Simulation summary

TiW₂Al₂ (space group P4/mbm, No. 127) by DFT (LDA) -> volume 14.9 Å³ per atom
HfTiMoNi (space group F4̄3m, No. 216) by MS1 -> volume 15.6 Å³ per atom
Zr₄Sn₂CN (space group P3̄m1, No. 164) by OFR2 -> volume 17.4 Å³ per atom
MgAl₂Se₄ (space group P4̄2m, No. 111) by DFT (LDA) -> volume 24.3 Å³ per atom
Cs₂InP (space group Amm2, No. 38) by DFT-PBEsol -> volume 39.7 Å³ per atom
WCuIrRh (space group F222, No. 22) by DFT (r2SCAN) -> volume 13.8 Å³ per atom
Ba₄SrAu₂S₇O (space group Cm, No. 8), biaxial ε∥ = +1.5%, (100) plane by DFT-PBEsol -> volume 25.8 Å³ per atom
ordered PbSi₀.₅Ge₁.₅ (space group Cm, No. 8) by DFT (LDA) -> volume 25.9 Å³ per atom
NaHgSbSe₄ (space group I4̄, No. 82) by DFT (r2SCAN) -> volume 33.2 Å³ per atom
ordered WVSi₁.₅Ge₀.₅ (space group Pm, No. 6) by DFT-PBEsol -> volume 14.1 Å³ per atom
Zr₄ZnAg₃In₄ (space group Imm2, No. 44) by DFT-PBEsol -> volume 19.7 Å³ per atom
LuScTi₄Co₆ (space group I4/mmm, No. 139) by DFT (r2SCAN) -> volume 14.4 Å³ per atom
TiNbMoCo (space group F4̄3m, No. 216) by SCAN -> volume 15.1 Å³ per atom
Ru₂PtAl₃ (space group Cmmm, No. 65), 3 GPa by hybrid DFT (HSE06) -> volume 13.2 Å³ per atom
AuInAg2 (space group P4/mmm) by DFT-PBEsol -> volume 18.1 Å³ per atom
LiHTe (space group Ama2, No. 40) by DFT-PBEsol -> volume 22.2 Å³ per atom